DFT results

- ScN [P6₃/mmc, no. 194], -0.75% biaxial strain in the (0001) plane: GW (G0W0 from PBE) calculated energy band gap 1.45 eV; vs lab value: unstrained ScN (Fm-3m): band gap = 0.9 eV